DFT results

hexagonal Ti₃Ir₂Ga₃ (P-62m, hexagonal) by PBEsol+SOC → Tc (μ* = 0.10) 0.18 K, Tc (μ* = 0.16) 0.00 K
monoclinic Co₂Al₉ (P2₁/c, monoclinic) by r²SCAN → Tc (μ* = 0.10) 0.00 K, Tc (μ* = 0.16) 0.00 K
tetragonal Hf₃Ge₂ (P4/mbm, tetragonal) by r²SCAN → Tc (μ* = 0.10) 1.5 K, Tc (μ* = 0.16) 0.39 K
cubic ScIr₃B (Pm-3m, cubic) by PBEsol+SOC → Tc (μ* = 0.10) 0.39 K, Tc (μ* = 0.16) 0.00 K
tetragonal Ti₂NbSi₂ (P4/mbm, tetragonal) by r²SCAN → Tc (μ* = 0.10) 0.00 K, Tc (μ* = 0.16) 0.00 K
orthorhombic Zr₃AlN (Cmcm, orthorhombic) by r²SCAN → Tc (μ* = 0.10) 0.63 K, Tc (μ* = 0.16) 0.00 K
orthorhombic lanthanum tritelluride (LaTe₃) (Cmcm, orthorhombic) by PBEsol+SOC → Tc (μ* = 0.10) 1.2 K, Tc (μ* = 0.16) 0.35 K
CrB-type ThRh by r²SCAN → Tc (μ* = 0.10) 0.24 K, Tc (μ* = 0.16) 0.00 K